Simulation summary

With HSE, we obtain for Li2Ga2S3Te [C2] a calculated energy band gap of 3.53 eV.

With r²SCAN, we obtain for CsMg2Cu2As3 [Pmmm] (at 1.5 GPa) a lattice parameter a of 3.900 angstrom, a unit-cell parameter b of 4.316 angstrom, a unit-cell edge length c of 10.73 angstrom, a mass per unit volume of 4.904 g/cm³, an avg. NN distance rNN of 2.665 angstrom and a d_min(Mg–first shell) of 2.543 angstrom.

Calculations on brookite TiO2 [Pbca] (+1.5% uniaxial strain along [100]) with TM yield a calculated energy band gap of 2.38 eV. In the lab, unstrained TiO2 (brookite, Pbca) shows a band gap of 3.2 eV (direct).

With HSE, we obtain for cubic pyrochlore Ca2Ta2O7 (uniaxial strain ε = -0.8% along [111]) a calculated lowest direct bandgap of 3.760 eV, a directionally averaged hole effective mass (harmonic mean) of 1.650 mₑ, an E_strained − E_unstrained of 0.830 meV/atom and a longitudinal stress in uniaxial tension (+) or compression (−) of -2.345 GPa.

Calculations on Ag7Pb3 [C2/m] with GGA-PBEsol yield a Debye temperature derived from elastic moduli of 143.8 K.

With HSE, we obtain for Ca2LaCuSe4 [Cmmm] a calculated lowest direct bandgap of 2.711 eV.

With vdW-DF-C09, we obtain for LaAuSbBi [Pmm2] (uniaxial strain ε = -3% along [001]) a calculated energy band gap of 0.00 eV.

With HSEsol, we obtain for Cs2CrF4 [I4/mmm] (remark: not the ground state) an effective mass of electrons of 0.47 mₑ.